First-principles data

PdCd3 in Pm-3m
functional: GGA-PBE
remark: doubtful
DOS near EF (about ±0.2 eV): 0.309 states/eV per atom

ZrSnS2Se2 in Cm, 2D form, N = 2 layers
functional: rev-vdW-DF2
DOS near EF (about ±0.2 eV): 0.164 states/eV per atom

HfPtSi2 in Pmn2_1
functional: revPBE
DOS near EF (about ±0.2 eV): 0.302 states/eV per atom

hcp nickel, (0001) surface, 8.0-Å-thick slab
functional: r²SCAN
remark: doubtful: the cells may be in different spin or electronic states, so their differences needn't come from the stated change
DOS near EF (about ±0.2 eV): 0.928 states/eV per atom
degree of spin polarisation around EF: -68.45 %
largest single-site spin moment (m_max): 0.753 Bohr magnetons

VS2 (vanadium disulfide) in P-3m1
functional: GGA-PBE
DOS near EF (about ±0.2 eV): 0.698 states/eV per atom
Fermi velocity averaged over the Fermi surface: 3.316 10⁵ m/s

Cu2As in P4/nmm, (001) surface, 11.9-Å-thick slab
functional: revPBE
DOS near EF (about ±0.2 eV): 0.420 states/eV per atom

HfNi4As2, thin (001)-oriented layer, ~8 Å thick, indexed on the ordered crystal's axes, outermost Ni replaced by Co
functional: GGA-PBE
DOS near EF (about ±0.2 eV): 1.035 states/eV per atom
degree of spin polarisation around EF: -36.90 %
largest single-site spin moment (m_max): 1.335 Bohr magnetons

ScVB2 in P2_1/m, (010) surface, 4.6-Å-thick slab
functional: r²SCAN+rVV10
DOS near EF (about ±0.2 eV): 0.549 states/eV per atom

TiW in Cmmm, (100) surface, 7.8-Å-thick slab
functional: GGA-PBE
DOS near EF (about ±0.2 eV): 1.266 states/eV per atom

WTe2 (tungsten ditelluride) in Pmn2_1, 2D form, 1L
functional: vdW-DF2
DOS near EF (about ±0.2 eV): 0.171 states/eV per atom

MoP2 (molybdenum diphosphide) in C2/m, (100) surface, 7.4-Å-thick slab
functional: LDA
DOS near EF (about ±0.2 eV): 0.462 states/eV per atom

Nb2CN in R-3m, (11-20) surface, 6.3 Å film
functional: GGA-PBE
DOS near EF (about ±0.2 eV): 0.606 states/eV per atom